SiO₂ (amorphous, ordinary density, from bond switching), one Ar atom, single-cell bottleneck in a ring containing 7 silicon and 7 oxygen atoms, center-to-nearest-atom distance 2.33 Å in the pristine glass, closest approach 2.58 Å between Ar and O by PBE0-D3(BJ) on r²SCAN+rVV10 geometries (remark: the same calculation in r2SCAN+rVV10 missed its lab check on average over such films; the glass is a bond-switching model) -> activation energy for permeation, from the gas phase to the top of the easiest path through the glass 0.94 eV, diffusion barrier (highest point on the lowest-barrier path through the glass, relative to the lowest-energy site) 1.13 eV
methylated silica glass (SiCOH) with three Si atoms for every two methyl groups (simulation cell Si₂₇C₁₈O₄₅H₅₄), one CO molecule, bottleneck of one cell, d(center–nearest atom) = 2.22 Å in the unperturbed host, guest–host d_min = 2.38 Å for C···H by rev-vdW-DF2 on r²SCAN+rVV10 geometries (remark: not checked against measurements; the glass is a bond-switching model; a lower path may be missing; the top is approximate, as no saddle converged) -> activation energy for permeation, from the gas phase to the top of the easiest path through the glass 0.06 eV, diffusion barrier (highest point on the lowest-barrier path through the glass, relative to the lowest-energy site) 0.34 eV